Crystal  Symmetry  Case  Theory  min. optical phonon freq. at Γ (imag. as negative) [1/cm]
In2Ga2Se3Te  Cm, #8  +2% (100) biaxial strain  rVV10  40.46